Computed values

Task: estimate the DFT (PBEsol) result for the band of the bend of GeH bonded to Ge and two Si (2 modes per cell) at the reacting site before the step Cl* + H* → HCl(g) (at the two atoms of one dimer (Ge-Cl and Ge-H)) on 2×1 Si(001) surface (clean except at the reaction site) (2.4 nm² cell) (remark: not checked against measurements).
Answer: IR intensity per cell with the field normal to the surface 0.0 km/mol

Q: What does DFT (r2SCAN) give for H_O in the Mo(110)–m-HfO₂(010)–Mo(110) capacitor stack (1.8 Å from the electrode's outer plane at interface 1, at a site bonded to 2 Hf + 2 Mo, 9.4×10¹³ per cm²) (remark: one site in one model; the defect moves or rebonds away from this site)?
A: The defect-to-electrode electron transfer (Bader charge analysis) is 0.50, the length of the shortest bond formed by the H atom, with Mo is 1.79 angstrom and the charge state of the H atom by Bader charge partitioning is -0.62 e.

Task: estimate the rev-vdW-DF2 result for OH on Mo(110) with 5.3 preadsorbed Br atoms per nm² (1.12 nm² cell) (remark: this method missed its lab check on clean surfaces).
Answer: formation energy (reference species: H₂O(g), H₂(g)) -1.04 eV and change in E_ads with respect to the pristine surface (positive = less strongly bound) 0.37 eV

Task: estimate the optB88-vdW//rev-vdW-DF2 result for RuO₄* → RuO₃* + O* on Ru/Si-terminated RuSi(110) with the CsCl structure (remark: the same calculation in rev-vdW-DF2 missed its lab check; the surface itself rearranges; a reactant or product has no intact minimum).
Answer: energy barrier for the surface reaction from the adsorbed initial state 1.06 eV and apparent activation energy relative to the gas-phase reactant -4.19 eV

Task: estimate the LAK on r2SCAN geometries result for a Ga atom (bonded to 4 O; 3.95 Å from the defect) at an O vacancy holding one H (charge +1; as H on metal; the missing O was bonded to 1 Ga and 2 Zn; nearest metals Zn at 1.9 Å, Zn at 2.1 Å, Ga at 2.1 Å, Zn at 2.8 Å and In at 3.3 Å) in non-crystalline InGaZnO₄ (remark: such values missed their lab check; a learned potential made the glass; includes a lasting rearrangement of the glass).
Answer: gallium-71 quadrupolar coupling C_Q -14.0 MHz

Q: What does hybrid DFT (HSE06) give for orthorhombic platinum dibismuthide (Pbca) (r2SCAN structure, axes a < b < c) (remark: without dispersion, so weakly bound layers or chains may lie too far apart)?
A: The ρ₀λ product along a (constant mean free path approximation) is 46.0 ×10⁻¹⁶ Ω m², the ρ₀λ product along b (constant mean free path approximation) is 42.8 ×10⁻¹⁶ Ω m², the resistivity–mean free path product for transport along c, constant-λ approximation is 39.0 ×10⁻¹⁶ Ω m² and the ρ0λ from the directionally averaged conductivity in the constant-mean-free-path approximation is 42.4 ×10⁻¹⁶ Ω m².

Q: What does a collision-limit estimate on ωB97M(2)//PBE0-D3(BJ) give for the gas-phase reaction TiF4(OMe2) → TiF4 + Me2O (remark: not checked against measurements)?
A: The log10 of the upper limit to the high-pressure-limit rate constant (s⁻¹) at 200 °C is 10.4, the log10 of the upper limit to the high-pressure-limit rate constant (s⁻¹) at 300 °C is 11.6 and the log10 of the upper limit to the high-pressure-limit rate constant (s⁻¹) at 400 °C is 12.5.

Task: estimate the DFT (r2SCAN) result for interstitial N at the coincidence interface of tetragonal MoSi2(110) with N-terminated WC-type TaN(0001) (one solute atom per 0.71 nm², matched at 4:9 surface cells, rotated by 0.1°, TaN strained by 2.8% and 2.5%) (remark: not checked against measurements; an idealized interface, with no sites tried inside the TaN).
Answer: E_seg at the most stable site, relative to a bulk MoSi₂ interstitial site (negative = bound) -3.67 eV

Q: What does CCSD(T)//ωB97X-D3(BJ) give for dissociative electron ionisation of an isolated C₂F molecule giving neutral CF, C⁺ and 2 outgoing electrons (parent molecule: fluoroethynyl radical) (remark: not checked against measurements)?
A: The thermochemical threshold Eth(0 K) is 16.31 eV.

Q: What does r2SCAN+rVV10 on rev-vdW-DF2 geometries give for an ordered monolayer of the alcohol C8H18O (R-OH → RO* + ½ H2, R = octyl) on clean copper (111) surface (4.55 molecules per nm², 1 per cell) (remark: not checked against measurements)?
A: The SAM formation energy per molecule vs the unfunctionalized surface and gas-phase precursor (negative if exothermic) is -0.99 eV and the work function of the bare surface is 4.96 eV.

Task: estimate the ωB97M-V/SMD//B3LYP-D4 result for the hydrolysis of the Si–O bond of Si(CH₃)₃-OSi(CH₃)₃ in aqueous solution (3 further explicit waters, in pure water, direct path with no adduct) (remark: this method missed its lab check).
Answer: relative Gibbs energy of the pre-reactive complex (25 °C, separated reactants as zero) 21.0 kJ/mol, transition-state free energy relative to infinitely separated reactants at 25 °C (new Si–O bond forms as old Si–O bond breaks, with 4 H transfers) 162.8 kJ/mol and ΔG(separated reactants → product complex) at 25 °C 30.0 kJ/mol

Q: What does r2SCAN+rVV10//rev-vdW-DF2 give for the reaction Ti(NH2)Br2* → Ti(HBr)(NH)Br* on N/Ti-terminated TiN(100) (remark: the same calculation in rev-vdW-DF2 missed its lab check; probably too high; only an estimate, as no saddle converged)?
A: The energy barrier for the surface reaction from the adsorbed initial state is 2.97 eV.

Q: What does PBEsol + dilute-defect thermodynamics give for Os vacancy in OsSi (Pm-3m) (remark: the same calculation in r2SCAN missed its lab check on diffusion in compounds; uses lower magnetic states in which it wasn't relaxed)?
A: The apparent defect formation energy at 300 °C, stoichiometric composition is 1.19 eV, the effective formation energy at 300 °C with 0.2 at.% excess Os is 2.38 eV and the effective formation energy at 300 °C with 0.2 at.% excess Si is 0.00 eV.

Task: estimate the r2SCAN-D4//ωB97X-D3(BJ) result for gaseous Rh(iPr-amd)⁻ (quartet, anion of: (N,N'-diisopropylacetamidinato)rhodium) (remark: the doublet is spin-contaminated, so the true gap may differ much; a ground state's spin is unsure).
Answer: electronic energy of the doublet relative to the quartet 0.00 eV

Q: What does scalar-relativistic r2SCAN give for an isolated neutral Cu–Pt atom pair (lowest electronic state found, positive if the Pt end is positive)?
A: The dipole moment at a separation of 0.8 Å is 2.21 D, the dipole moment at a separation of 0.9 Å is 2.19 D, the dipole moment at a separation of 1 Å is 2.00 D, the dipole moment at a separation of 1.1 Å is 1.68 D, the dipole moment at a separation of 1.2 Å is 1.28 D and the dipole moment at a separation of 1.3 Å is 0.77 D.

Task: estimate the DFT (LDA) result for wurtzite Al₀.₆₇Sc₀.₃₃N alloyed with Ga at 16.7% of the cation sites ((0001) film at -1% biaxial strain, one quasi-random Al24Sc16Ga8N48 cell) (remark: not checked against measurements).
Answer: static relative permittivity εr normal to c at constant strain 9.98 and static dielectric constant along c at fixed strain 12.87

Q: What does RPBE//rev-vdW-DF2 give for the reaction SiN(CH3)2* → N(CH3)2* + Si* on Si-terminated C49-TiSi2(021) (axes a < c < b) (remark: not checked against measurements)?
A: The energy change of the surface reaction, each species adsorbed on its own is 0.30 eV.

Q: What does r2SCAN-D4//ωB97X-D3(BJ) give for the gas-phase ion-pair formation e⁻ + C6F14 → CF3CFCF2CF2CF2CF3⁺ (rearranged) + F⁻ + e⁻ (parent molecule: perfluorohexane) (remark: not checked against measurements)?
A: The thermochemical threshold Eth(0 K) is 10.85 eV.

Q: What does RPBE on rescaled r2SCAN geometries give for a substrate-free layer, 3.04 nm thick, parallel to the (110) plane of cubic nickel monoaluminide (Pm3̄m) (15 atomic layers, with 8.6 N atoms/nm² adsorbed in an ordered layer on the top face, 300 K, current along [001]) (remark: not checked against measurements)?
A: The ballistic conductance divided by width (Gb/W) is 31.3 G₀/nm, the ballistic electrical conductance divided by cross-section area is 0.785 ×10¹⁵ S/m², the ballistic conductance per area normalized to the bulk value is 0.813, the conductivity relative to bulk at the same constant relaxation time is 0.641 and the fraction of the adsorbate-free film's ballistic conductance along the same lattice direction is 0.848.

Q: What does PBE0-D3(BJ)//ωB97X-D3(BJ) give for the process MgBr(g) + e⁻ → Mg(g) + Br⁺(g) + 2e⁻ (remark: not checked against measurements)?
A: The thermochemical threshold Eth(0 K) is 14.48 eV.

Q: What does ωB97M-V//ωB97X-D3(BJ) give for the gas-phase dissociation Rh(MeCp)(CO)⁻ → Rh(MeCp)⁻ + CO (remark: not checked against measurements)?
A: The E_diss at 0 K is 2.65 eV.

Q: What does rev-vdW-DF2//r2SCAN+rVV10 give for AlMe2Cl adsorbed on GaAs(110), with one OH on each top Ga and one H on each top As (coverage 0.74 per nm², reacted: AlC2H8OCl (with H2O from the surface, on Ga)) (remark: not checked against measurements; counts from the monomer, though the vapour can be largely dimers; the surface is metastable, as it has a lower form; other products may be lower)?
A: The ΔE_ads, reactive, from the gas phase (exothermic < 0) is -2.03 eV.

Q: What does DD-PBE0 on HSE06 geometries give for Nᵢ in monoclinic zirconium oxide (P2₁/c) (charge 0, spin 1/2, about C1 symmetry, nucleus: Zr with 7 O at 2.05 to 2.35 Å and 1 N at 2.74 Å, 2.74 Å from the atom with the most spin) (remark: this charge is never the stable one; the isotropic part is numerically unsure by about 3 MHz; the isotropic part lacks core polarization)?
A: The ⁹¹Zr isotropic hyperfine coupling constant is 6.16 MHz.

Q: What does transition-state theory on rev-vdW-DF2//r2SCAN+rVV10 give for tricarbonyl(cycloheptatriene)molybdenum adsorbed on a full inhibitor layer of (dimethylamino)trimethylsilane (bound by SiMe3(NMe2) + H* → SiC3H9* + C2H7N; 2.7 per nm²), less one molecule per cell, on amorphous Al2O3 with 7.2 OH per nm² (1.11 nm² cell) (remark: not checked against measurements; one patch of a glass that a learned potential made; the slab has a lower form; with estimated vibrations)?
A: The activation energy for molecular desorption from the Arrhenius equation at 250 °C is 0.79 eV, the log10 of the rate coefficient for molecular desorption in s⁻¹ at 150 °C is 10.5 and the log10 of the rate coefficient for molecular desorption in s⁻¹ at 250 °C is 12.3.

Q: What does DFT (r2SCAN) give for a freestanding nanowire (growth direction [100], diameter 0.43 nm) of cubic iridium (Fm3̄m) (4 atoms per repeat) (remark: magnetic here, unlike the bulk, perhaps spuriously; another spin state competes; a lower magnetic state may have been missed)?
A: The largest atomic moment, m_max is 1.13 μ_B and the net total of the atom-resolved magnetic moments (4-atom cell) is 4.52 μ_B.

Q: What does DFT (r2SCAN) give for an O atom (bonded to 3 In and 1 Zn; 2.92 Å from the defect) at interstitial H (charge -1; as a hydroxyl; nearest metals Zn at 2.3 Å, In at 2.5 Å, In at 2.6 Å, In at 2.6 Å and In at 2.8 Å) in amorphous multicomponent oxide with In, Ga and Zn cations in a mole ratio of 4:1:1 (remark: such values missed their lab check; a learned potential made the glass; it may ionize in a larger cell; metals trap two of the electrons, and in HSE06 such forms are almost never as stable as charge +1)?
A: The ¹⁷O quadrupolar coupling constant C_Q is 1.56 MHz and the quadrupole asymmetry parameter η is 0.66.

Q: What does r2SCAN+rVV10 give for a gain peak (mostly the N-H stretch of hydrogen-bonded NH bonded to two Si; the higher in wavenumber of 2 such) in the infrared difference spectrum (after less before, reacting groups only, field normal to the surface, 20 cm-1 line width) of the step N-H* + SiH2I2 → N-SiH2I* + HI on β-Si₃N₄(0001) with surface densities of 6.0 nm⁻² for NH₂ and 6.0 nm⁻² for NH (1.5 nm² cell) (remark: not checked against measurements; the product may have lower forms)?
A: The integrated absorption intensity A gained per cell, as for one IR line of equal height is 20 km/mol.

Task: estimate the r2SCAN ΔSCF on HSE06 geometries result for a Si atom (bonded to 4 O at 1.59 to 1.62 Å; 5.9 Å into the amorphous SiO2 from the interface) in a stack of SiO2 on relaxed Si0.5Ge0.5(001) (remark: atoms' shifts narrowly missed their lab check; one small model of the interface; the alloy is an ordered stand-in; the frozen core made Si's shifts 12% too large in test molecules; includes this model's interface dipole).
Answer: ΔBE(Si 2p) vs. the Si₀.₅Ge₀.₅ interior mean 4.09 eV

Q: What does r2SCAN+rVV10 give for the reaction HfCp(NMe2)3 → Hf(C5H5)(NMe2)2* + NMe2* (HfCp(NMe2)3 = (cyclopentadienyl)tris(dimethylamido)hafnium) on pristine Ru(0001) (1.01 nm² cell) (remark: crowded by its periodic images)?
A: The QTAIM charge of the reacting Ru atom at the transition state is 0.08 e, the QTAIM charge of the reacting Hf atom at the transition state is 2.12 e and the QTAIM charge of the reacting N atom at the transition state is -1.12 e.

Q: What does DFT (r2SCAN) give for Ru_Hf in monoclinic hafnium dioxide (P2₁/c) (charge -2) (remark: such values missed their lab check)?
A: The ΔEB(O 1s) w.r.t. perfect bulk (initial-state approx., 1 atom, 2.9 Å from defect center) is -1.09 eV, the ΔEB(O 1s) w.r.t. perfect bulk (initial-state approx., 1 atom, 3.4 Å from defect center) is -0.35 eV and the ΔEB(O 1s) w.r.t. perfect bulk (initial-state approx., 1 atom, 3.6 Å from defect center) is -0.38 eV.

Q: What does PBEsol + dilute-defect thermodynamics give for V_Si in orthorhombic hafnium monosilicide (Pnma) (remark: not checked against measurements)?
A: The low-temperature effective formation energy at exact stoichiometry is 2.29 eV.

Q: What does r2SCAN+rVV10 give for V_O near the SiO₂/Si₀.₇₅Ge₀.₂₅(001) interface, Si₀.₇₅Ge₀.₂₅ strained to Si (0.9 Å into the Si0.75Ge0.25 from interface 1, total charge 0, reaction: Si-Si + HF → Si-F + H-Si) (remark: one path at one site in one model; not checked against measurements)?
A: The activation energy for the reverse reaction, Ea,r is 2.37 eV.